{"formula": "intermetallic Li₆Ni₂Ag", "sg": "C2/m", "xc": "PBEsol+DMFT", "max. long-lived d moment (PM state) [μB]": 0.095, "maximum equal-time d-shell moment [μB]": 0.884, "mass enhancement m*/m": 1.244}
{"formula": "LaAgSb2", "sg": "P4/nmm", "case": "neutral Sb vacancy (8-fold site), 32-atom cell", "xc": "r2SCAN", "remark": "doubtful", "N(E) within ~0.4 eV of EF [states/eV per atom]": 0.276}